In3Al2P4Sb in Imm2; DFT (PBEsol); average volume per atom 24.9 A^3/atom
CaAuAl in P4/nmm; PET-MAD-S 1.6 (machine-learned potential); average volume per atom 22.4 A^3/atom